Computed values

[transition-state theory on rev-vdW-DF2//r2SCAN+rVV10] single-silanol-terminated (101) surface of α-cristobalite SiO2 with a hydroxyl density of 4.9 nm⁻², etch step (*NH)Si(CH3)3 + HCl(g) → *NH2 + SiCl(CH3)3(g) (HCl breaking the last Si-N back bond), 1.63 nm² cell (remark: r2SCAN+rVV10 missed its lab check on barriers; a higher saddle may lie on the way; the saddle covers only a later part of the step): log10 of the rate of crossing the barrier in s⁻¹ (from the gas at 1 Torr, per free site, 250 °C) = -1.7, log10 of the rate of crossing the barrier in s⁻¹ (from the gas at 1 Torr, per free site, 600 °C) = -0.4, log10 of the rate constant of crossing the barrier in s⁻¹ (from the adsorbed state, 25 °C) = -5.4, log10 of the rate constant of crossing the barrier in s⁻¹ (from the adsorbed state, 250 °C) = 2.3, log10 of the rate constant of crossing the barrier in s⁻¹ (from the adsorbed state, 600 °C) = 6.5